{"formula": "HfO2", "sg": "Pca21", "case": "Ta on Hf's site, net spin 1 μB at charge 0 and 2 μB at charge -1", "xc": "DD-r²SCAN + one-dimensional multiphonon theory with HSE06 coupling", "remark": "such values missed their lab check badly, and real capture can be far faster", "direct NMP electron capture cross section, 300 K, charge state 0 [cm²]": 9.5e-16}
{"formula": "P2* → 2 P* on Mo(321)", "xc": "r²SCAN+rVV10//rev-vdW-DF2", "remark": "the same calculation in rev-vdW-DF2 missed its lab check; no saddle, as the path falls straight to the products", "barrier along the proposed path, relative to the adsorbed reactant [eV]": 0.16}
{"formula": "a-InGaZnO4 (cooling rate 3 K/ps)", "case": "O atom (bonded to 1 In, 2 Ga and 1 Zn; 3.07 Å from the defect) at an O vacancy holding one H (charge +1; as H on metal; the missing O was bonded to 3 In and 1 Zn; nearest metals In at 2.1 Å, In at 2.1 Å, In at 2.5 Å, Zn at 2.7 Å and Ga at 3.1 Å)", "xc": "r2SCAN meta-GGA", "remark": "not checked against measurements; a learned potential made the glass; without the cell's charged background, about 0.2 eV higher per unit of positive charge; with the core hole its sign may differ", "ΔEB(O 1s, initial state) with respect to the pristine-film O average [eV]": -0.13, "initial-state oxygen 1s core-electron binding energy minus that of the same atom without the defect [eV]": 0.12}
{"formula": "TiN", "sg": "Fm-3m", "case": "free-standing 0.75 nm diameter [110] nanowire, 14 atoms per repeat, as Ti7N7", "xc": "r2SCAN meta-GGA", "remark": "this method missed its lab check on elements' work functions; magnetic here, unlike the bulk, perhaps spuriously", "work function Φ [eV]": 3.89}